1. TiNbAl6 (C2/m), (010) surface, 5.7 Å film: PET-OMat-S (machine-learned potential) surface energy 1.8 J/m²
2. CdSe (P42/mnm), (001) surface, 8.6 Å film: PET-MAD-S 1.6 (machine-learned potential) surface energy 0.4 J/m²
3. β-CsBiS2 (P21/c), (001) surface, 7.2 Å film: PBEsol+D3(BJ) (remark: doubtful: it includes the strain energy of another functional's geometry) surface energy 0.4 J/m²
4. LaRhNiAl2 (P4/nmm), (100) surface, 8.5 Å film: HSEsol (remark: doubtful: it includes the strain energy of another functional's geometry) surface energy 1.6 J/m²
5. Ca<sub>3</sub>SrZn<sub>2</sub> (P4mm), (110) surface, 10.5 Å film: BLYP (remark: doubtful: it includes the strain energy of another functional's geometry) surface energy 0.5 J/m²
6. BiCaI<sub>6</sub>K (P312), (11-20) surface, 15.8 Å film: PBEsol surface energy 0.2 J/m²
7. AlLa<sub>3</sub>Zn<sub>2</sub> (P4/mmm), (110) surface, 7.8 Å film: r2SCAN surface energy 0.9 J/m²
8. cubic Rb2LiAlH6(110) surface (Fm-3m), 11.3 Å thick film: HISS (remark: doubtful: it includes the strain energy of another functional's geometry) surface energy 0.4 J/m²
9. Sc2ZrCoCu2Al3 (Amm2), (010) surface, 22.6 Å film: HSE06 (remark: doubtful: it includes the strain energy of another functional's geometry) surface energy 1.5 J/m²
10. lutetium scandium oxide (Pnma), (001) surface, 10.6 Å film: r2SCAN+rVV10 surface energy 1.9 J/m²
11. HfO<sub>4</sub>W (Cmmm), (100) surface, 13.5 Å film: OFR2 (remark: doubtful: it includes the strain energy of another functional's geometry) surface energy 1.0 J/m²
12. Mg<sub>6</sub>PdRh<sub>2</sub> (P-3m1), (0001) surface, 16.9 Å film: MS-B86bl (remark: doubtful: it includes the strain energy of another functional's geometry) surface energy 1.1 J/m²